Calculated properties

A Ga atom (bonded to 4 O; 2.46 Å from the defect) at an O vacancy holding two H (charge +2; as one H on metal and a hydroxyl; the missing O was bonded to 2 In and 1 Zn; nearest metals In at 2.0 Å, Zn at 2.5 Å, Zn at 2.8 Å, Zn at 3.7 Å and Ga at 4.0 Å) in amorphous InGaZnO4 of low density (4.75 g/cm³) was studied in r²SCAN (remark: such values missed their lab check; a learned potential made the glass; includes a lasting rearrangement of the glass), where its ⁷¹Ga quadrupole coupling C_Q (eQV_zz/h) equals 21.6 MHz and its electric field gradient asymmetry parameter equals 0.39.